Calculated properties

Formula, Symmetry, Case, Theory, Remark, Result
pristine α-quartz SiO2(0001) reconstructed to close the surface with siloxane bridges, -, "reaction H2 → H* + H* (dissociative adsorption), slab area 1.44 nm² per cell", r2SCAN+rVV10, another bond may react more easily; may be largely strain; charges from the smooth valence density, combined Bader charge of the gas-phase-derived atoms in the adsorbed product state 0.02 e
HCHO adsorbed on the (0001) surface of Ru precovered with 1.9 chd per nm², -, "1.59 nm² cell, chd: 1,3-cyclohexadiene", RPBE//rev-vdW-DF2, the same calculation in rev-vdW-DF2 missed its lab check on clean surfaces, E_ads (negative if bound) -0.50 eV
perovskite CaTiO3 with 1 Ga and 1 Ta both substituting for Ti per 8 formula units, -, "lowest-energy configuration found, zero stress, space group P1, pseudocubic axes with a ≤ b ≤ c", GGA-PBEsol, the same calculation in PBEsol on the r2SCAN+rVV10 structure missed its lab check, a-axis high-frequency permittivity ε∞ 5.75; high-frequency dielectric constant along b 5.81; cc component of the high-frequency dielectric tensor ε∞ 5.72
zinc-blende InP, F-43m, "O on P's site next to a vacancy of In, charge -2, C3v symmetry, local vibrational mode: the highest of 2, 2-fold degenerate", r²SCAN, the cell may be too small, wave number within the harmonic approximation 413 cm-1; harmonic wavenumber for a supercell of 64 lattice sites with single-k-point sampling 419 cm-1; harmonic frequency ω with the defect oxygen atom labeled as ¹⁸O instead of ¹⁶O 391 cm-1
amorphous In2O3, -, "H atom (of a hydroxyl; nearest O at 0.988 and 1.83 Å; its O has In at 2.12 Å (which has 5 O), In at 2.19 Å (6 O)) at interstitial H (charge +1; as a hydroxyl; nearest metals In at 2.5 Å, In at 2.6 Å, In at 2.7 Å, In at 2.8 Å and In at 3.0 Å)", LAK on r2SCAN geometries, "such values missed their lab check, which had only other elements; a learned potential made the glass", C_Q (e²qQ/h) of ²H 0.222 MHz; EFG asymmetry parameter η 0.04
MgO, Fm-3m, "Na on Mg's site next to a vacancy of Mg, charge -1, spin 1, about C2v symmetry, nucleus: Na with 6 O at 2.21 to 2.25 Å, part of the defect, 2.25 Å from the atom with the most spin", PBEsol on HSE06 geometries, the isotropic part lacks core polarization, ²³Na Fermi contact term -3.94 MHz; ²³Na axial hyperfine parameter b (with A∥ = a + 2b) -0.42 MHz
bare GaN(10-10) surface, -, "C atom (bonded to H, O and 2 C) of intact adsorbed AlMe2(OiPr), surface coverage 1.01 nm⁻²", r2SCAN on r2SCAN+rVV10 geometries, "at best metastable, as a reacted form is lower", "Q_Bader of C (ground state) 0.48 e; Bader atomic charge q(C) in the core-hole final state, hole charge counted -0.59 e; ΔN_Bader of the adsorbate (core-hole state minus ground state, overestimates charge transfer) 0.14"
bare hex-La2O3(0001), -, "ordered monolayer of the thiol C12H26S (R-SH → RS* + H*, R = dodecyl, H* on a surface anion), Γ = 2.99 molecules nm⁻², 2/cell", rev-vdW-DF2, not checked against measurements; includes a rearrangement of the surface, "per-molecule reaction energy ΔEr (from the uncoated surface and gaseous reactant, ΔEr < 0 favorable) -1.92 eV; ΔE_rxn per unit area (vs uncoated surface + gas, negative if exothermic) -5.8 eV/nm²"